[G0W0@r2SCAN] FeB-type YPt (space group Pnma): lifetime of electrons at 2 eV by G0W0 = 6.4 fs, inelastic mean free path of electrons at 2 eV by G0W0 = 1.8 nm, inelastic mean free path of electrons at 5 eV by G0W0 = 0.5 nm, lifetime of holes at 2 eV by G0W0 = 10.0 fs, inelastic mean free path of holes at 2 eV by G0W0 = 1.7 nm
[G0W0@r2SCAN] HfZr3O (space group Pm-3m): lifetime of electrons at 2 eV by G0W0 = 4.1 fs, inelastic mean free path of electrons at 2 eV by G0W0 = 2.0 nm, inelastic mean free path of electrons at 5 eV by G0W0 = 0.5 nm, lifetime of holes at 2 eV by G0W0 = 3.1 fs, inelastic mean free path of holes at 2 eV by G0W0 = 1.1 nm
[G0W0@r2SCAN] Y2Zn3 (space group Cmcm), start: r²SCAN: lifetime of electrons at 2 eV by G0W0 = 3.4 fs, inelastic mean free path of electrons at 2 eV by G0W0 = 1.6 nm, lifetime of holes at 2 eV by G0W0 = 2.0 fs, inelastic mean free path of holes at 2 eV by G0W0 = 1.2 nm, inelastic mean free path of electrons at 5 eV by G0W0 = 0.5 nm
[G0W0@r2SCAN] NiBe2 (space group I4/mmm): lifetime of electrons at 2 eV by G0W0 = 6.2 fs, inelastic mean free path of electrons at 2 eV by G0W0 = 6.0 nm, inelastic mean free path of electrons at 5 eV by G0W0 = 2.1 nm, lifetime of holes at 2 eV by G0W0 = 5.1 fs, inelastic mean free path of holes at 2 eV by G0W0 = 1.0 nm
[G0W0@r2SCAN] Ti2Pt3 (space group Cmcm): lifetime of electrons at 2 eV by G0W0 = 3.5 fs, inelastic mean free path of electrons at 2 eV by G0W0 = 0.6 nm, inelastic mean free path of electrons at 5 eV by G0W0 = 0.86 nm, lifetime of holes at 2 eV by G0W0 = 7.8 fs, inelastic mean free path of holes at 2 eV by G0W0 = 1.9 nm
[G0W0@r2SCAN] LiTiPt2 (space group I4/mmm): lifetime of electrons at 2 eV by G0W0 = 3.2 fs, inelastic mean free path of electrons at 2 eV by G0W0 = 0.9 nm, inelastic mean free path of electrons at 5 eV by G0W0 = 1.1 nm, lifetime of holes at 2 eV by G0W0 = 12.9 fs, inelastic mean free path of holes at 2 eV by G0W0 = 7.6 nm
[G0W0@r2SCAN] NiAs-type ScTe (space group P63/mmc): lifetime of electrons at 2 eV by G0W0 = 1.6 fs, inelastic mean free path of electrons at 2 eV by G0W0 = 0.4 nm, inelastic mean free path of electrons at 5 eV by G0W0 = 0.6 nm, lifetime of holes at 2 eV by G0W0 = 15.8 fs, inelastic mean free path of holes at 2 eV by G0W0 = 7.4 nm
[G0W0@r2SCAN] L12 Cu3Au (space group Pm-3m): lifetime of electrons at 2 eV by G0W0 = 14.0 fs, inelastic mean free path of electrons at 2 eV by G0W0 = 19.8 nm, inelastic mean free path of electrons at 5 eV by G0W0 = 3.4 nm, lifetime of holes at 2 eV by G0W0 = 20.7 fs, inelastic mean free path of holes at 2 eV by G0W0 = 4.0 nm
[G0W0@r2SCAN] LaZrPt (space group P4/nmm): lifetime of electrons at 2 eV by G0W0 = 8.6 fs, inelastic mean free path of electrons at 2 eV by G0W0 = 0.9 nm, inelastic mean free path of electrons at 5 eV by G0W0 = 0.2 nm, lifetime of holes at 2 eV by G0W0 = 2.4 fs, inelastic mean free path of holes at 2 eV by G0W0 = 0.75 nm
[G0W0@r2SCAN] Sr2SnBi2 (space group Immm): lifetime of electrons at 2 eV by G0W0 = 9.0 fs, inelastic mean free path of electrons at 2 eV by G0W0 = 4.7 nm, inelastic mean free path of electrons at 5 eV by G0W0 = 1.09 nm, lifetime of holes at 2 eV by G0W0 = 3.9 fs, inelastic mean free path of holes at 2 eV by G0W0 = 2.0 nm
[G0W0@r2SCAN] Ti3Ge (space group Cmcm): lifetime of electrons at 2 eV by G0W0 = 4.0 fs, inelastic mean free path of electrons at 2 eV by G0W0 = 0.7 nm, inelastic mean free path of electrons at 5 eV by G0W0 = 0.3 nm, lifetime of holes at 2 eV by G0W0 = 3.0 fs, inelastic mean free path of holes at 2 eV by G0W0 = 0.6 nm
[G0W0@r2SCAN] Ta3SiN2 (space group P63/mmc), start: r²SCAN: lifetime of electrons at 2 eV by G0W0 = 5.1 fs, inelastic mean free path of electrons at 2 eV by G0W0 = 2.4 nm, lifetime of holes at 2 eV by G0W0 = 6.4 fs, inelastic mean free path of holes at 2 eV by G0W0 = 2.3 nm, inelastic mean free path of electrons at 5 eV by G0W0 = 0.7 nm